Co4NiSi10 [C2/m], Pt substituting for Co (site 2 of 2), 25% Pt | r2SCAN+rVV10 | near-Fermi-level density of states (DOS, window half-width ≈ 0.4 eV) 0.208 states/eV per atom
Bi₂CCa₃Ti [No. 187], Bi-site S (S_Bi), 1 in 8 | r2SCAN | near-Fermi-level density of states (DOS, window half-width ≈ 0.4 eV) 0.515 states/eV per atom
CHf₂N₃Zr₂ [No. 187], neutral N-on-C antisite defect (N_C), 32-atom cell | PBEsol | near-Fermi-level density of states (DOS, window half-width ≈ 0.4 eV) 0.278 states/eV per atom
Hf₅N₆Ti [No. 123] | r2SCAN | near-Fermi-level density of states (DOS, window half-width ≈ 0.4 eV) 0.322 states/eV per atom
MoS₂Se₂Ta [No. 187], neutral Se-on-S antisite defect (Se_S), 24-atom cell | rev-vdW-DF2 (remark: doubtful) | near-Fermi-level density of states (DOS, window half-width ≈ 0.4 eV) 0.383 states/eV per atom
Al₂C₄Nb₃Ti₃ [No. 164], Nb-site Sc (Sc_Nb) (3-fold site), 16.7% Sc | PBE+rVV10L | near-Fermi-level density of states (DOS, window half-width ≈ 0.4 eV) 0.322 states/eV per atom
Cd₂Co₃Cu₃N₂ [No. 115], Cu-site Mn (Mn_Cu) (site 2 of 2), 16.7% Mn | PBE | near-Fermi-level density of states (DOS, window half-width ≈ 0.4 eV) 0.629 states/eV per atom | spin polarization P close to the Fermi level -18.21 % | total magnetization of the cell 5.048 μB
CoGa₅Ti [No. 123], Ti-site W (W_Ti), 1 in 4 | LDA | near-Fermi-level density of states (DOS, window half-width ≈ 0.4 eV) 0.522 states/eV per atom
WMo3STe7 [Pm], neutral Te vacancy (site 4 of 7), 48-atom cell | optB88-vdW | near-Fermi-level density of states (DOS, window half-width ≈ 0.4 eV) 0.367 states/eV per atom
Mo₂S₂Se₆SnTa [No. 187] | PBE | near-Fermi-level density of states (DOS, window half-width ≈ 0.4 eV) 0.346 states/eV per atom
Hf₃N₄Nb [No. 12], Hf-site Na (Na_Hf) (site 2 of 2), 8.33% Na | PBE | near-Fermi-level density of states (DOS, window half-width ≈ 0.4 eV) 0.285 states/eV per atom
IrO2 [P42/mnm], F substituting for O, 1 in 16 | rev-vdW-DF2 | near-Fermi-level density of states (DOS, window half-width ≈ 0.4 eV) 0.459 states/eV per atom
I₂InP₂V [No. 187] | r2SCAN+rVV10 | near-Fermi-level density of states (DOS, window half-width ≈ 0.4 eV) 0.435 states/eV per atom
Ag₃Ir₃Mo₂W₄ [No. 6], neutral missing Mo atom (V_Mo) (next to 4 Ag, 4 Ir, 1 Mo and 3 W), 24-atom cell | r2SCAN | near-Fermi-level density of states (DOS, window half-width ≈ 0.4 eV) 0.635 states/eV per atom
tungsten (W) [No. 229] | PBE | near-Fermi-level density of states (DOS, window half-width ≈ 0.4 eV) 0.478 states/eV per atom
AlMg₆Sn [No. 187] | r2SCAN | near-Fermi-level density of states (DOS, window half-width ≈ 0.4 eV) 0.387 states/eV per atom